HSEsol+SOC run on (11-20) LaYPS surface in No. 160, film 10.1 angstroms in thickness (remark: doubtful: it includes the strain energy of another functional's geometry) finished: surface energy = 1.34 J/m2
hybrid DFT (HSE06) run on intermetallic ScZrBi, (001)-cut slab, film thickness ~8 Å, plane indexed on the ordered lattice finished: density of states within about 0.2 eV of the Fermi level = 0.503 states/eV per atom
DFT (PBEsol) run on KIBr2 in No. 166, V_Br^×, 28-atom supercell, elemental reference states finished: formation energy = 1.56 eV
DFT (r2SCAN) run on CaPdAgSi2 in I-4m2, (100) surface, 10.5 Å film finished: surface energy = 1.17 J/m2
DFT (r2SCAN) run on tantalum tin selenide TaSnSe2 in No. 194, (11-20) surface, film 8.5 angstroms in thickness finished: surface energy = 0.84 J/m2
hybrid DFT (HSE06) run on magnesium cadmium zinc sulfide Mg2Cd2ZnS5 in No. 8, (010) surface, film 6.0 angstroms in thickness finished: theoretical band gap = 3.46 eV
DFT (r2SCAN) run on (11-20) Ni3GeSi surface in No. 187, film 9.5 angstroms in thickness finished: mean distance to the nearest neighbour = 2.314 Å, distance between the film's outermost nuclei = 7.858 Å, shortest distance between two atoms = 2.167 Å
hybrid DFT (HSE06) run on thortveitite (Sc2Si2O7) in No. 12, vanadium-on-scandium substitution, site fraction 1/8 finished: theoretical widest gap near the Fermi level = 3.485 eV, theoretical gap between filled and empty levels = 3.485 eV, net spin moment of the cell = 2 μB, largest spin moment on one atom = 1.698 μB
vdW-DF2 run on hafnium silicide Hf2Si in No. 189, (10-10) surface, film 12.5 angstroms in thickness finished: density of states within about 0.2 eV of the Fermi level = 0.773 states/eV per atom
hybrid DFT (HSE06) run on BaRh2GeP, (100)-cut slab, roughly 8 angstroms thick finished: density of states within about 0.2 eV of the Fermi level = 0.350 states/eV per atom
r²SCAN+D3(BJ) run on tantalum nickel sulfide TaNi2S3 in No. 11 finished: lattice constant a = 6.482 Å, lattice constant b = 3.451 Å, lattice constant c = 9.187 Å, density = 6.483 g/cm³, mean distance to the nearest neighbour = 2.251 Å, β of the conventional cell = 100.4 °
hybrid DFT (HSE06) run on tin sulfide SnS in No. 87, (100) surface, film 11.1 angstroms in thickness finished: mean distance to the nearest neighbour = 2.575 Å, distance between the film's outermost nuclei = 8.728 Å, shortest distance between two atoms = 2.565 Å
DFT (r2SCAN) run on intermetallic Sr2ZnGa2 in No. 12, Zn_Ga^× (4-fold site), calculated in a cell of 30 atoms finished: density of states within about 0.4 eV of the Fermi level = 0.567 states/eV per atom
DFT (r2SCAN) run on Sr2P2O7 in C2/m, Sn substituting for P, 25% Sn finished: theoretical widest gap near the Fermi level = 4.404 eV, theoretical gap between filled and empty levels = 0.000 eV
DFT (r2SCAN) run on intermetallic LaZnGa3, (100)-cut slab, thickness of about 9 Å, with substitution of the outermost Ga by Tl (remark: doubtful) finished: density of states within about 0.2 eV of the Fermi level = 0.332 states/eV per atom
DFT (r2SCAN) run on CuSiO3 in No. 51, Fe_Cu, site fraction 1/8 (remark: not the ground state; doubtful: it includes the strain energy of another functional's geometry) finished: substitution energy = -0.23 eV